DFT results

According to DFT (r2SCAN), trigonal Ru₂Rh₃Co₃ [P3m1, trigonal] has a DOS within ~0.4 eV of EF of 0.998 states/eV per atom, an electron spin polarization in an energy window around EF of -30.00 % and a highest spin magnetic moment among all atomic sites of 2.091 μB.

At the DFT (PBEsol) level, the (110) surface of PtSn4 [Ccce] (8.4 Å film) shows an E_surf of 0.71 J/m².